DFT results

formula, case, method, remark, isotropic ¹⁷O HFCC [MHz], anisotropic part b of the ¹⁷O hyperfine interaction (A∥ = a_iso + 2b) [MHz]
m-zirconium oxide, "Al_Zr–Ga_Zr complex, charge -1, spin 1/2, about C1 symmetry, nucleus: O with 1 Ga at 1.91 Å and 2 Zr at 2.13 to 2.19 Å, 2.56 Å from the atom with the most spin", r2SCAN on HSE06 geometries, this charge is never the stable one; in a test radical the isotropic part was over 25% off the all-electron value, -21.1, -16.1